Computed values

r2SCAN+U run on Fe2Ti2O7 [Cc] finished: shear modulus μ = 91 GPa, Young's modulus E = 238 GPa
r2SCAN run on orthorhombic CoNi2Ge2 [Pbcm, no. 57] finished: enthalpy of formation = -0.15 eV per atom
r2SCAN+rVV10 run on NaCl-type magnesium polonide finished: relative energy of the zinc-blende phase = -34 meV/atom
diffusion Monte Carlo on cohesion (with LDA's fixed nodes, against r2SCAN) run on cubic magnesium fluoride [Pn-3m, no. 224] finished: diffusion Monte Carlo correction to the cohesive energy = -0.03 eV per atom
r2SCAN+U run on Gd2FeCrO6 [P21/c] (remark: the magnetic order is undecided) finished: net spin moment = 1.60 μB per atom
r2SCAN run on ZrTc [Pm-3m], (221) surface finished: vacuum work function = 3.84 eV
r2SCAN run on tetragonal V2ZnSn2 [I4/mmm, no. 139] finished: volume per atom = 17.8 Å^3/atom
r2SCAN run on triclinic CuIrO2 [P-1, no. 2] finished: crystallographic density Dx = 10.85 g/cc, ΔE vs. competing phases = 106 meV/atom, cohesive energy = 4.81 eV per atom, total density of states (TDOS) at EF = 0.48 per eV per atom
r2SCAN+rVV10 run on tetragonal NiCoMoS4 [I-42d, no. 122] (remark: the magnetic order is undecided) finished: maximum on-site magnetic moment = 0.90 Bohr magnetons, magnetisation μ0M = 0.05 T, unsigned degree of spin polarisation at EF = 22 %, energy by which FM order is favored over the best competing order = 5 meV per magnetic atom
HSE06 run on monoclinic MnBAs2O8 [C2, no. 5] finished: enthalpy of formation = -1.58 eV per atom
r2SCAN+U run on tetragonal Mn2VF6 [P4_2/mnm, no. 136] finished: crystallographic density Dx = 3.91 g/cc, ΔE vs. competing phases = 2 meV/atom
r2SCAN run on orthorhombic Mn2CoSi3 [P2_12_12_1, no. 19] finished: maximum on-site magnetic moment = 2.04 Bohr magnetons, magnetisation μ0M = 0.70 T, unsigned degree of spin polarisation at EF = 80 %, energy by which FM order is favored over the best competing order = 28 meV per magnetic atom
r2SCAN+U run on cubic MgVO2 [Fd-3m, no. 227] finished: bulk elastic modulus = 176 GPa
r2SCAN run on orthorhombic Li5Fe4Co2As6 [Cmm2, no. 35] finished: maximum on-site magnetic moment = 2.63 Bohr magnetons, magnetisation μ0M = 0.00 T, unsigned degree of spin polarisation at EF = 0.00 %
HSE06 run on TcAs4 [Cc] finished: volume per atom = 19.1 Å^3/atom
r2SCAN run on orthorhombic PdHfO4 [Pca2_1, no. 29] finished: enthalpy of formation = -2.08 eV per atom